GGA-PBEsol predicts that monoclinic tantalum niobium carbide Ta5NbC6 [C2/m, No. 12] (+1.6% uniaxial strain along [100], other dimensions held) has a density of states within about 0.4 eV of the Fermi energy of 0.320 states/eV per atom, an energy difference ΔE with respect to the unstrained lattice of 4.692 meV atom⁻¹ and a uniaxial stress (+ tensile, − compressive) of 9.189 GPa.
GGA-PBE predicts that MgCuZn4O6 [P3m1] (on the lattice of MgCdZn4O6) (remark: doubtful) has a density of states within about 0.4 eV of the Fermi energy of 0.256 states/eV per atom and a spin polarisation in the vicinity of the Fermi level of -35.76 %.
GGA-PBEsol predicts that monoclinic Ti2CN [C2/m, No. 12] has a density of states within about 0.4 eV of the Fermi energy of 0.309 states/eV per atom and a ΔE vs. Cm order of 2.872 meV atom⁻¹.
AM05 gives RuIrCo [P3m1] (+2% uniaxial strain along [11-20]) a density of states within about 0.4 eV of the Fermi energy of 1.229 states/eV per atom and a maximum local spin moment of 1.346 μB.
GGA-PBEsol gives Cs4V2S5 [Cm] (-2.4% biaxial strain in the (010) plane, other dimensions held) (remark: doubtful) a density of states within about 0.4 eV of the Fermi energy of 0.360 states/eV per atom and a spin polarisation in the vicinity of the Fermi level of 90.56 %.
r²SCAN predicts that monoclinic Al8C3Sn3 [C2/m, No. 12] (remark: doubtful: the k-mesh, or the interpolation on it, may be too coarse) has a density of states within about 0.4 eV of the Fermi energy of 0.229 states/eV per atom.
r²SCAN predicts that hexagonal zirconium germanide Zr5Ge3 [P63/mcm, No. 193] has a density of states within about 0.4 eV of the Fermi energy of 0.443 states/eV per atom.
LDA gives antiperovskite Co3InN (spins ferromagnetic) a density of states within about 0.4 eV of the Fermi energy of 0.918 states/eV per atom, a spin polarisation in the vicinity of the Fermi level of -29.64 % and a maximum local spin moment of 0.758 μB.
rSCAN predicts that trigonal In6NP3Sb2 [P3m1, No. 156] (-2.4% uniaxial strain along [1-100]) (remark: doubtful: the k-mesh, or the interpolation on it, may be too coarse) has a density of states within about 0.4 eV of the Fermi energy of 0.074 states/eV per atom.
PBE+D3(BJ) gives WMoTe4 [P21/m] (-3.6% uniaxial strain along [010]) a density of states within about 0.4 eV of the Fermi energy of 0.348 states/eV per atom, an energy difference ΔE with respect to the unstrained lattice of 8.478 meV atom⁻¹ and a uniaxial stress (+ tensile, − compressive) of -2.402 GPa.
GGA-PBEsol gives trigonal Si6Ge5Sn [P3m1, No. 156] (+2% uniaxial strain along [0001], other dimensions held) a density of states within about 0.4 eV of the Fermi energy of 0.088 states/eV per atom, an energy difference ΔE with respect to the unstrained lattice of 4.265 meV atom⁻¹ and a uniaxial stress (+ tensile, − compressive) of 3.006 GPa.
r²SCAN+rVV10 predicts that monoclinic ordered PtSe1.75Te0.25 [Cm, No. 8] (-2.4% biaxial strain in the (001) plane) has a density of states within about 0.4 eV of the Fermi energy of 0.262 states/eV per atom.
r²SCAN gives Hf5TiN6 [P2/m] a density of states within about 0.4 eV of the Fermi energy of 0.312 states/eV per atom.
WC gives monoclinic hafnium titanium molybdenum nitride Hf3Ti2MoN6 [Pm, No. 6] a density of states within about 0.4 eV of the Fermi energy of 0.370 states/eV per atom.
GGA-PBE gives trigonal Ti8Mo4CN3 [P-3m1, No. 164] a density of states within about 0.4 eV of the Fermi energy of 0.898 states/eV per atom.
r²SCAN predicts that Sn4S5SeTe2 [Cm] (+1.5% biaxial strain in the (010) plane) (remark: doubtful: the average over energy may be far from the value at the Fermi level itself, and can even change the other way) has a density of states within about 0.4 eV of the Fermi energy of 0.150 states/eV per atom.
GGA-PBE predicts that WMoN2 [C2/m] (-1% uniaxial strain along [010]) (remark: doubtful: the average over energy may be far from the value at the Fermi level itself, and can even change the other way) has a density of states within about 0.4 eV of the Fermi energy of 0.458 states/eV per atom.
GGA-PBEsol predicts that monoclinic iron chloride FeCl2 [C2/m, No. 12] (+1.5% uniaxial strain along [010], other dimensions held) (remark: not the ground state; doubtful) has a density of states within about 0.4 eV of the Fermi energy of 0.968 states/eV per atom.
r²SCAN gives Ti3MoAl8 [Imm2] a density of states within about 0.4 eV of the Fermi energy of 0.512 states/eV per atom.
PW91 gives orthorhombic zirconium molybdenum iron silicide ZrMo3Fe3Si6 [Cmm2, No. 35] (remark: not the ground state) a density of states within about 0.4 eV of the Fermi energy of 0.696 states/eV per atom, a spin polarisation in the vicinity of the Fermi level of -13.56 % and a maximum local spin moment of 1.891 μB.
WC predicts that L11 PtPd [R-3m, No. 166] (remark: doubtful) has a density of states within about 0.4 eV of the Fermi energy of 1.596 states/eV per atom.
GFN1-xTB (tight binding) gives NbMo2WSe8 [Pmm2] (+1.5% biaxial strain in the (010) plane) a density of states within about 0.4 eV of the Fermi energy of 0.394 states/eV per atom, an energy difference ΔE with respect to the unstrained lattice of 4.345 meV atom⁻¹ and an average of the two in-plane principal stresses (tension taken as positive) of 2.235 GPa.
GGA-PBEsol gives MoPt2Si3 [Pmc21] (+1% biaxial strain in the (001) plane) a density of states within about 0.4 eV of the Fermi energy of 0.212 states/eV per atom, an energy difference ΔE with respect to the unstrained lattice of 3.841 meV atom⁻¹ and an average of the two in-plane principal stresses (tension taken as positive) of 4.132 GPa.
GGA-PBEsol predicts that Mg14WGa [Amm2] has a density of states within about 0.4 eV of the Fermi energy of 0.542 states/eV per atom.